Calculated properties

Formula & Symmetry & System & Method & Result \\
\hline
tetragonal Hf5Cu3 & P4/mmm, tetragonal & neutral Hf antisite on the Cu site (HfCu) (13-fold site), 32-atom cell, Hf-rich & r2SCAN meta-GGA & ΔEf 1.3 eV \\
ZrMnFeP2 & I-4m2 & - & DFT-LDA & average DOS within approximately ±0.4 eV of the Fermi level 0.662 states/eV per atom \\